Computed values

With one-shot HSE06 on r2SCAN+rVV10 orbitals and geometries, we obtain for a substrate-free brookite-type TiO2 film ((001) orientation, 4 cation layers) (indexed with a = 9.2 Å, b = 5.4 Å, c = 5.1 Å, no adsorbates) (remark: not checked against measurements; one-shot gaps come out too wide in this compound; the k-mesh can miss a band edge) an electron affinity χ (two-surface average) of 3.76 eV and a calculated energy gap (counting any surface states) of 4.19 eV.